DFT results

We ran DFT (PBEsol) on Ba2TeS (P4/mmm) and found that its volume per atom is 37 Å³ per atom.